1. elementary step NH3(ads) + O(ads) → NH2(ads) + OH(ads) on the Si-terminated (111) surface of NiSi2: harmonic transition-state theory on r²SCAN+rVV10//rev-vdW-DF2 (remark: the same calculation in rev-vdW-DF2 missed its lab check on barriers; no saddle, as the path falls straight to the products) log10 of the reverse rate constant in s⁻¹ at 300 °C, per site at unit coverages 1.5
2. reaction TaCl3Br(g) + e⁻ → TaCl3⁻(g) + Br(g): ωB97M-V//ωB97X-D3(BJ) (remark: not checked against measurements; a ground state's spin is unsure) reaction threshold energy from thermochemistry at 0 K 2.25 eV
3. Mg-doped tetragonal (P42/nmc) ZrO2 with Mg on 3.12% of cation sites and compensating vacancies on 1.56% of O sites, clamped to the polar phase's (111) plane at +2% biaxial strain, in its own lowest orientation, one quasi-random Zr31MgO63 cell: DFT-PBEsol (remark: the same calculation in r2SCAN+rVV10 missed its lab check; the tetragonal cell is distorted, and is tetragonal only on average) tr(ε^S)/3 (static, relative) 41.2, static ε_zz at fixed strain, z along the film normal and the fourfold axis at about 55° to z 29.7, lowest principal static dielectric constant at constant strain 21.4, intermediate principal static κ at fixed strain 38.1, maximum principal value of the clamped static dielectric tensor (constant strain) 64.0
4. interstitial H in amorphous In-Ga-Zn oxide (In:Ga:Zn = 1:1:4): HSE06 (relaxed in HSE06) (remark: a learned potential made the glass; not checked against measurements; the RPA puts such levels lower in energy; some of its traps are shallow in r2SCAN, and may ionise in a larger cell) σ[ε(+1/-1)], site-to-site 0.21 eV, standard deviation among sites of the charge-state transition level (+1/-1), after any energetically downhill hop in either charge state 0.23 eV
5. Al adatom on freestanding 1H-MoS2 (monolayer) with one Mo atom substituted by Nb, at the transition state for passing through: r²SCAN+rVV10 normal distance to the central plane of the 2D layer 0.55 Å, electrons lost by Al according to Bader charge analysis 2.19 e, Hirshfeld magnetic moment of Al 0.07 μB, total spin moment of the cell 0 μB, d_min(Al–S) 2.12 Å, d_min(Al–Mo) 2.42 Å
6. reaction of CH3C(O)OOH with GeH(GeH3)2(SiH3) in water to give CH3COOH and GeH(GeH3)2(OSiH3), undissociated molecules at 1 mol/L in pure water, no explicit solvent: ωB97M-V/C-PCM//B3LYP-D4 (remark: checked against only a few measurements) reaction Gibbs energy Δ_rG at 25 °C -412.5 kJ/mol
7. bare silicon (100) with p(2×2) dimer buckling, one impact of a neutral 50 eV Ar atom, incident along the normal, aimed at a point 0.1 Å from the highest Si atom, on a line that passes 0.10 Å from Si at the top and 1.82 Å from Si 1.4 Å below the top, slab at 0 K: r²SCAN molecular dynamics (remark: one trajectory, not a mean) max. Ar depth relative to the highest host atom (positive below, negative above) 0.54 Å, distance of closest approach between the projectile and any Si atom 1.35 Å, maximum Si recoil energy in the slab 42.29 eV
8. gaseous TeF3, name: tellurium trifluoride: B2GP-PLYP-D3(BJ)//ωB97X-D3(BJ) (remark: not checked against measurements) IP_vert 10.58 eV, adiabatic IE 8.47 eV, electron affinity at the fixed neutral geometry 2.65 eV, first VDE of the corresponding monoanion 3.18 eV